{"formula": "Cs3CuSiTe4", "sg": "P212121, No. 19", "case": "temperature: 300", "xc": "Boltzmann equation in PET-MAD, on a structure that the potential relaxed and DFT didn't", "mean lattice thermal conductivity at 300 K by the Boltzmann equation in a learned potential [W/(m K)]": 0.25, "lattice thermal conductivity in its best direction at 300 K by the Boltzmann equation in a learned potential [W/(m K)]": 0.27, "lattice thermal conductivity in its worst direction at 300 K by the Boltzmann equation in a learned potential [W/(m K)]": 0.23, "ratio of the best direction's lattice thermal conductivity to the worst's at 300 K by the Boltzmann equation in a learned potential": 1.16, "mean lattice thermal conductivity with one isotope of each element at 300 K by the Boltzmann equation in a learned potential [W/(m K)]": 0.25, "mean width of the phonons, as a share of their frequency, at 300 K by the Boltzmann equation in a learned potential [%]": 5.45}
{"formula": "Li4Hg2P2Se", "sg": "P-3m1, No. 164", "xc": "r2SCAN+rVV10", "volume [Å³/atom]": 19}
{"formula": "barium mercury palladium oxide Ba2HgPdO4", "sg": "P4/mmm, No. 123", "xc": "r2SCAN+rVV10", "net moment [μB/atom]": 0.0}
{"formula": "Zr6InSb", "sg": "Pm-3", "case": "(321) surface", "xc": "r²SCAN", "surface energy [J/m2]": 1.6}
{"formula": "SrMg3Cd2", "sg": "P6/mmm", "case": "compare: mixture", "xc": "RPBE", "volume in RPBE [Å³ per atom]": 27.94, "formation energy in RPBE [eV per atom]": -0.175}
{"formula": "bismuth nickel oxide BiNiO3", "sg": "R3, No. 146", "case": "temperature: 300", "xc": "Boltzmann equation in PET-OMat, on a structure that the potential relaxed and DFT didn't", "mean lattice thermal conductivity at 300 K by the Boltzmann equation in a learned potential [W/(m K)]": 4.28, "lattice thermal conductivity in its best direction at 300 K by the Boltzmann equation in a learned potential [W/(m K)]": 4.51, "lattice thermal conductivity in its worst direction at 300 K by the Boltzmann equation in a learned potential [W/(m K)]": 3.81, "ratio of the best direction's lattice thermal conductivity to the worst's at 300 K by the Boltzmann equation in a learned potential": 1.18, "mean lattice thermal conductivity with one isotope of each element at 300 K by the Boltzmann equation in a learned potential [W/(m K)]": 4.28, "mean width of the phonons, as a share of their frequency, at 300 K by the Boltzmann equation in a learned potential [%]": 2.88}
{"formula": "Ra3GaN3", "sg": "Cmcm", "xc": "r²SCAN", "volume [Å³/atom]": 24}
{"formula": "intermetallic ScZn3", "sg": "Pm-3m, No. 221", "xc": "r²SCAN", "energy of formation [eV/atom]": -0.3}
{"formula": "Ni2Cr2Ge2O9", "sg": "P-3c1, No. 165", "case": "(01-13) slab", "xc": "r2SCAN+U", "remark": "may be polar", "surface energy [J/m2]": 1.7}
{"formula": "RbK4Ba", "sg": "P-3m1", "xc": "r²SCAN", "spin polarisation of the current, negative for the minority spin [%]": -10, "lowest plasma frequency of any direction [eV]": 1.17, "highest plasma frequency of any direction [eV]": 3.49, "resistivity times mean free path [10⁻¹⁶ Ω m²]": 35.3, "resistivity times mean free path, along the best axis [10⁻¹⁶ Ω m²]": 25.1, "resistivity times mean free path, along the worst axis [10⁻¹⁶ Ω m²]": 189.5}
{"formula": "Cu3Au3Ta2Se8", "sg": "C222", "xc": "strained cells' stresses (r2SCAN)", "longitudinal modulus, as AMSET was given it [GPa]": 62}
{"formula": "rubidium platinum arsenide Rb2PtAs2", "sg": "Cmcm, No. 63", "xc": "an optimally tuned hybrid with spin-orbit coupling", "theoretical band gap [eV]": 1.2}
{"formula": "delafossite YCuO2", "sg": "R-3m", "xc": "HSE06", "theoretical band gap [eV]": 3.9, "measured": "YCuO2 (phase not stated): optical gap = 3.5 eV"}
{"formula": "calcium hafnium oxide Ca2HfO4", "sg": "Pbam, No. 55", "xc": "r²SCAN", "net moment [μB/atom]": 0.0}
{"formula": "MnSc2GeO6", "sg": "R3, No. 146", "xc": "r2SCAN+U", "volume [Å³/atom]": 11}
{"formula": "vanadium cobalt silicide VCoSi", "sg": "F-43m, No. 216", "case": "temperature: 300, bands: hse06, carriers: holes, doping: 19", "xc": "phonons at Γ and the response to a field (r2SCAN)", "static permittivity, as AMSET was given it": 39.4, "polar phonon's effective energy [meV]": 50}
{"formula": "NbRe5Te8", "sg": "P1", "case": "temperature: 300", "xc": "r2SCAN+rVV10", "lattice thermal conductivity in its best direction at 300 K by the Boltzmann equation in r2SCAN [W/(m K)]": 6.41, "mean lattice thermal conductivity with one isotope of each element at 300 K by the Boltzmann equation in r2SCAN [W/(m K)]": 6.13, "share of the heat-carrying phonons' scattering that is by four-phonon collisions at 300 K by the Boltzmann equation in r2SCAN [%]": 1.5, "free path beyond which half of the heat is carried at 300 K by the Boltzmann equation in r2SCAN [nm]": 130.5, "lattice thermal conductivity along a at 300 K by the Boltzmann equation in r2SCAN [W/(m K)]": 5.81, "lattice thermal conductivity along b at 300 K by the Boltzmann equation in r2SCAN [W/(m K)]": 6.27}
{"formula": "intermetallic Ca2Y", "sg": "P-3m1, No. 164", "xc": "r²SCAN", "spin polarisation of the current, negative for the minority spin [%]": 0.00, "lowest plasma frequency of any direction [eV]": 2.22, "highest plasma frequency of any direction [eV]": 2.31, "resistivity times mean free path [10⁻¹⁶ Ω m²]": 26.3, "resistivity times mean free path, along the best axis [10⁻¹⁶ Ω m²]": 21.5, "resistivity times mean free path, along the worst axis [10⁻¹⁶ Ω m²]": 29.5}
{"formula": "lithium scandium oxide LiScO2", "sg": "Pnma, No. 62", "case": "temperature: 300, grain: 20", "xc": "r2SCAN+rVV10", "lattice thermal conductivity in its best direction at 300 K by the Boltzmann equation in r2SCAN [W/(m K)]": 6.58, "mean lattice thermal conductivity with one isotope of each element at 300 K by the Boltzmann equation in r2SCAN [W/(m K)]": 5.26, "share of the heat-carrying phonons' scattering that is by four-phonon collisions at 300 K by the Boltzmann equation in r2SCAN [%]": 10.1, "free path beyond which half of the heat is carried at 300 K by the Boltzmann equation in r2SCAN [nm]": 9.8, "lattice thermal conductivity along a at 300 K by the Boltzmann equation in r2SCAN [W/(m K)]": 3.75, "lattice thermal conductivity along b at 300 K by the Boltzmann equation in r2SCAN [W/(m K)]": 6.58}
{"formula": "thallium gold sulfide TlAu3S2", "sg": "P-3m1, No. 164", "case": "(21-30) slab", "xc": "GGA-PBEsol", "surface energy [J/m2]": 0.2}
{"formula": "FeAlBP3O12", "sg": "P-3, No. 147", "xc": "r2SCAN+U", "remark": "the magnetic order is undecided", "largest atomic moment [μB]": 4.00, "magnetisation [T]": 0.00, "lead of parallel spins over the best other order [meV per magnetic atom]": 0.0}
{"formula": "intermetallic Ni3Be5", "sg": "Im-3m, No. 229", "xc": "r²SCAN", "density [g/cm³]": 5.37, "energy above competing phases [meV/atom]": 35, "cohesive energy [eV/atom]": 4.46, "states at Fermi level [per eV per atom]": 0.40}
{"formula": "intermetallic LuScPd4Ag4", "sg": "Amm2, No. 38", "xc": "GGA-PBEsol", "volume [Å³/atom]": 16}
{"formula": "lanthanum titanium oxide La2Ti4O11", "sg": "P21, No. 4", "xc": "r²SCAN", "density [g/cm³]": 5.47, "energy above competing phases [meV/atom]": 102, "cohesive energy [eV/atom]": 6.84}